Computed values

Task: estimate the HSE06 hybrid DFT result for Al$_4$CON$_2$ in I$\bar{4}$2m.
Answer: computed min. direct gap 3.59 eV and computed E$_g$ (with SOC) 3.02 eV

Q: What does r2SCAN meta-GGA give for elpasolite-type N$_2$H$_8$NaAlF$_6$?
A: The m*$_{DOS}$ (electrons) is 0.54 m_e, the effective DOS N$_c$ (T = 300 K) is 9.8e+18 per cm³, the energy of the next conduction band above the lowest one is 3.39 eV, the hole mass is 8.3 m_e, the hole density-of-states effective mass is 24 m_e and the hole effective density of states (Nv) at 300 K is 2.9e+21 per cm³.

Q: What does r2SCAN meta-GGA give for Sn$_3$AuSr in Cmmm?
A: The interband imaginary permittivity ε″ at 3 eV is 12 and the interband imaginary permittivity ε″ at 5 eV is 4.6.

Task: estimate the r²SCAN+rVV10 result for BiZr$_2$Ca$_2$Sb in P4mm.
Answer: computed E$_g$ (with SOC) 0.00 eV

Task: estimate the r2SCAN meta-GGA result for Ga$_3$Mo$_2$Hf$_4$C$_3$ in C2/c.
Answer: principal EFG component V$_{zz}$ at the Mo site 1.05 ×10²¹ V/m², EFG asymmetry parameter η at the Mo site 0.69, magnitude of the Mo quadrupole coupling constant 0.559 MHz and maximum molybdenum nuclear quadrupole resonance (NQR) frequency 0.156 MHz

Task: estimate the r2SCAN meta-GGA result for Ti$_2$HfMg$_3$N$_6$ in C2/m.
Answer: K/μ 1.32, speed of longitudinal sound waves 8.49 km s⁻¹, shear wave velocity 5.22 km s⁻¹, v$_m$ 5.76 km s⁻¹, θ$_D$ 789 K and glass limit of κ$_{lat}$ 2.2 W m⁻¹ K⁻¹

Q: What does r²SCAN+U give for serrabrancaite (MnPO$_4$·H$_2$O)?
A: The Mn 3d electron count per atom (filled states) is 4.9, the VBM-referenced center of mass of the occupied Mn 3d partial DOS is -3.29 eV, the H 1s electron count per atom (filled states) is 0.4, the VBM-referenced center of mass of the occupied H 1s partial DOS is -7.50 eV, the P 3p electron count per atom (filled states) is 1.0 and the VBM-referenced center of mass of the occupied P 3p partial DOS is -5.45 eV.

Q: What does r2SCAN meta-GGA give for Sn$_3$La$_2$ in P$\bar{1}$?
A: The La 5d electron count per atom (filled states) is 2.2, the centroid of the occupied La 5d PDOS (E$_F$ = 0) is -2.04 eV, the La 4f electron count per atom (filled states) is 0.1, the centroid of the occupied La 4f PDOS (E$_F$ = 0) is -1.28 eV, the Sn 5s electron count per atom (filled states) is 1.4 and the centroid of the occupied Sn 5s PDOS (E$_F$ = 0) is -7.18 eV.